{"compound": "bare Cu(111) surface", "system": "one impact of a neutral 5 eV O atom, impacting along the normal, in-plane distances 0.71 Å and 1.90 Å from two uppermost Cu atoms, at 0 K, when the force on the projectile peaks", "method": "r2SCAN meta-GGA", "remark": "not checked against measurements; one trajectory, not a mean", "potential energy with respect to the substrate at rest and the projectile at infinite separation [eV]": 1.11}
{"compound": "Cl-passivated Si(100) (2×1), one Cl per dimer atom, after 3.4 per nm² of Cl-to-F exchange", "system": "one impact of a neutral 25 eV Ar atom, polar angle 0°, aim 0.1 Å from highest Si, trajectory clearing F at 1.5 Å above the top by 0.58 Å and Si at the top by 0.10 Å, T_slab = 0 K, at F_max on the projectile", "method": "PBEsol on r²SCAN geometries", "remark": "not checked against measurements; one trajectory, not a mean", "potential energy with respect to the substrate at rest and the projectile at infinite separation [eV]": 8.30}
{"compound": "amorphous SiO2 with 4.1 Si-CH3 per nm²", "system": "one impact of a neutral 35 eV Ar atom, incident along the normal, aimed at a point 0.1 Å from the middle of the widest gap between the top atoms, on a line that passes 1.83 Å from O 1.7 Å below the top and 1.53 Å from O 2.5 Å below the top, slab at 0 K, at the moment of the greatest force on the projectile", "method": "r2SCAN meta-GGA", "remark": "not checked against measurements; one trajectory, not a mean; a learned potential made the glass", "potential energy with respect to the substrate at rest and the projectile at infinite separation [eV]": 15.50}
{"compound": "bare W(110) surface", "system": "one impact of a neutral 75 eV Ar atom, normally incident on a substrate at 0 K, aimed 0.1 Å off the outermost tungsten atom, along a line 0.10 Å from top-layer tungsten and 1.48 Å from tungsten 2.1 Å beneath the top, when the projectile experiences its largest force", "method": "r2SCAN meta-GGA", "remark": "not checked against measurements; one trajectory, not a mean", "potential energy with respect to the substrate at rest and the projectile at infinite separation [eV]": 62.87}
{"compound": "adsorbate-free amorphous Al2O3", "system": "one impact of a neutral 35 eV Ar atom, 0° incidence, targeted 0.1 Å from the highest atom, which is O, passing 0.10 Å from O level with the top and 1.49 Å from Al 0.5 Å under the top, 0 K slab, when the force on the projectile peaks", "method": "r2SCAN meta-GGA", "remark": "not checked against measurements; one trajectory, not a mean; a learned potential made the glass", "potential energy with respect to the substrate at rest and the projectile at infinite separation [eV]": 12.53}
{"compound": "clean TiN(100)", "system": "one impact of a neutral 25 eV Ar atom, perpendicular incidence, impact site 0.1 Å from the centre of the largest hollow among the top atoms, path missing one top N by 1.40 Å and another top N by 1.58 Å, slab temperature 0 K, at the time of peak projectile force", "method": "r2SCAN meta-GGA", "remark": "not checked against measurements; one trajectory, not a mean", "potential energy with respect to the substrate at rest and the projectile at infinite separation [eV]": 14.59}
{"compound": "clean Ge(100) surface with the p(2×2) buckled-dimer reconstruction", "system": "one impact of a neutral 25 eV Ar atom, normally incident on a substrate at 0 K, aimed 0.1 Å off the outermost germanium atom, along a line 0.10 Å from top-layer germanium and 1.87 Å from germanium 1.6 Å beneath the top, when the projectile experiences its largest force", "method": "r²SCAN+rVV10 on r²SCAN geometries", "remark": "not checked against measurements; one trajectory, not a mean", "potential energy with respect to the substrate at rest and the projectile at infinite separation [eV]": 15.70}
{"compound": "HfO2(-111) (monoclinic, fluorinated, 18.3 F/nm²)", "system": "one impact of a neutral 25 eV Ar atom, incident at 55° from the normal, on a line that passes 1.61 Å from F 1.2 Å above the top and 1.79 Å from F 0.3 Å above the top, slab at 0 K, at the moment of the greatest force on the projectile", "method": "RPBE on r²SCAN geometries", "remark": "not checked against measurements; one trajectory, not a mean", "potential energy with respect to the substrate at rest and the projectile at infinite separation [eV]": 10.44}